Crystal; Case; Method; Hirshfeld q_min(N) [e]; Most positive Hirshfeld charge on a single N atom [e]
gaseous iPr-amd⁺; singlet, rearranged, cation of: the neutral radical of the N,N'-diisopropylacetamidinato ligand; ωB97X-D3(BJ); -0.14; 0.02